Computed values

At the HSEsol level, the CdZn2S2Se(10-10) surface in No. 186 (3.4 Å thick film) shows an electron affinity of 3.19 eV.
According to DFT (r2SCAN), the (100) surface of Pb4S3Se in Pmmn (8.4 Å film) has an electron affinity of 3.20 eV.
At the rVV10 level, an atomically thin sheet of Li2PtBr6 in No. 162 (2-layer stack) shows an electron affinity of 5.41 eV.
At the PBEsol+D3(BJ) level, Se_S in a sheet of InBiS (1 of 12 replaced) shows an electron affinity of 3.46 eV.
According to PBEsol+D3, the (11-20) surface of SrMgSe2 in R-3m (10.3 Å film) has an electron affinity of 2.51 eV.
At the optPBE-vdW level, the Nb2Te3(010) surface in No. 11 (3.6 Å thick film) shows an electron affinity of 4.69 eV.
At the HSE06+D3 level, an atomically thin sheet of HfPt2S6 in No. 148 (2-layer stack) shows an electron affinity of 4.41 eV.
At the mBEEF level, the (110) surface of Al2SiTe in I-42d (10.5 Å film) shows an electron affinity of 4.55 eV.
At the hybrid DFT (HSE06) level, the MgZn2S3(010) surface in No. 44 (5.8 Å thick film) shows an electron affinity of 3.33 eV.
According to DFT (r2SCAN), the KCuSe(11-20) surface in No. 194 (8.2 Å thick film) has an electron affinity of 2.16 eV.
At the DFT-PBEsol level, the HfNH(110) surface in No. 216 (5.2 Å thick film) shows an electron affinity of 3.34 eV.
At the DFT (r2SCAN) level, the Cd2HgSSe2(11-20) surface in No. 156 (6.4 Å thick film) shows an electron affinity of 4.21 eV.